α-aluminum(III) oxide (space group R-3c), vacant oxygen site complexed with a silicon-on-aluminum substitution (Va_O–Si_Al), charge 0, spin 1/2, about C1 symmetry, nucleus: O with 3 Al at 1.81 to 1.90 Å, 2.2 Å from the atom with the most spin
functional: HSE06
remark: this charge is never the stable one
¹⁷O A-tensor eigenvalue of smallest magnitude: -40.3 MHz
principal component of A(¹⁷O) with the second-largest magnitude: -40.5 MHz
¹⁷O principal hyperfine coupling constant (largest in magnitude): -60.9 MHz
core-polarization contribution to the ¹⁷O isotropic hyperfine coupling constant: 4.73 MHz

α-quartz silicon(IV) oxide, fluorine in an interstitial position complexed with a phosphorus-on-silicon substitution (F_i–P_Si), charge +1, spin 1/2, about C1 symmetry, nucleus: O with 2 Si at 1.60 to 1.63 Å, 2.41 Å from the atom with the most spin
functional: HSE06
remark: HSE06, which gave the structure, may spread the hole too far
¹⁷O A-tensor eigenvalue of smallest magnitude: -2.16 MHz
principal component of A(¹⁷O) with the second-largest magnitude: -2.59 MHz
¹⁷O principal hyperfine coupling constant (largest in magnitude): -11.4 MHz
core-polarization contribution to the ¹⁷O isotropic hyperfine coupling constant: 2.04 MHz

m-hafnium(IV) oxide, chromium-on-hafnium substitution (Cr_Hf), charge -1, spin 3/2, about C1 symmetry, nucleus: O with 1 Cr at 1.94 Å and 2 Hf at 2.04 to 2.05 Å, 1.94 Å from the atom with the most spin
functional: HSE06
¹⁷O A-tensor eigenvalue of smallest magnitude: -0.27 MHz
principal component of A(¹⁷O) with the second-largest magnitude: 1.25 MHz
¹⁷O principal hyperfine coupling constant (largest in magnitude): 6.71 MHz
core-polarization contribution to the ¹⁷O isotropic hyperfine coupling constant: -0.48 MHz